Simulation summary

| Compound | Symmetry | Case | Functional | Remark | top zone-centre optical mode [cm^-1] |
|---|---|---|---|---|---|
| Sr2PtH4 | I4/mmm | -2% biaxial strain in the (001) plane | HSE06 hybrid DFT | without LO-TO splitting | 2051 |
| Sc2S3 (scandium(III) sulfide) | C2/c | - | PET-OMAD-S (machine-learned potential) | without LO-TO splitting | 354 |